r2SCAN+D3(BJ) gives orthorhombic AgS₂TaO₇ in Cmcm a calculated direct gap Eg,dir of 2.545 eV.
SCAN0 predicts that orthorhombic YGaSe₃ in Pnma has a calculated direct gap Eg,dir of 2.189 eV.
HSE06 hybrid DFT gives chalcopyrite zinc silicon arsenide a calculated direct gap Eg,dir of 1.819 eV. Measurements on ZnSiAs2 (I-42d) find a smallest direct gap of 2.13 eV (chalcopyrite, 298 K).
r2SCAN+D3(BJ) predicts that orthorhombic ordered Mo₀.₇₅W₀.₂₅S₂ in Imm2 has a calculated direct gap Eg,dir of 1.651 eV.